Computed values

1. Ca2IrPd3Ga4 (C222), Ga-site Al (site 1 of 3), 1 of 12 replaced: PBEsol substitution energy -0.16 eV
2. β-FeSi2, Fe-site Ru (site 1 of 2), 1 of 8 replaced: HSE06 substitution energy -1.56 eV
3. orthorhombic LaGaO3 (Pnma), La-site Nb, 1 of 8 replaced: PBEsol substitution energy 6.21 eV
4. InAlO3 (R3), Al-site Si (site 2 of 2), 1 of 8 replaced: LDA (remark: doubtful: it includes the strain energy of another functional's geometry) substitution energy 1.92 eV
5. Ti2TaNbCo12 (P4/mmm), Ti-site Ag, 1 of 4 replaced: r2SCAN (remark: doubtful: the cells may be in different spin or electronic states, so their differences needn't come from the stated change) substitution energy 1.51 eV
6. double perovskite MgLa2GeO6, La-site Ta, 1 of 6 replaced: PBEsol substitution energy 4.36 eV
7. V3Ni (Pm-3n), Ni-site Mn, 1 of 8 replaced: PBEsol substitution energy -0.17 eV
8. Sr2ZnTe2F2 (P-4m2), Br substituting for F (site 2 of 2), 1 in 8: SevenNet-l3i5 (machine-learned potential) substitution energy 3.79 eV
9. Hf3Zr3CN3 (Cm), Hf-site Bi (next to 3 N), 1 of 9 replaced: HSE06 substitution energy 2.31 eV
10. Fr2KCdF6 (I4/m), S substituting for F (site 1 of 2), 1 in 18: r²SCAN+D3(BJ)-ATM (remark: doubtful: it includes the strain energy of another functional's geometry) substitution energy 4.12 eV
11. Mg2HgZn2Se5 (I-4m2), P substituting for Se (next to 4 Mg), 1 in 25: r2SCAN substitution energy 3.17 eV
12. MoRu4Al3 (I4/mmm), Ir substituting for Ru, 1 in 16: SG4 substitution energy -0.57 eV